We ran B3LYP-D4/C-PCM on the intermediate that forms when the F⁻ ion cleaves the Mo–O bond of an aqueous MoO2(OH)-OMoO2OH cluster representing MoO3 (3 further explicit waters, etchant at 1 mol/L, a path on which the metal first binds the new group; at this point: with the bond whole and a new group other than water on the metal) and found that its bond angle between the newly attached and departing groups is 152 deg.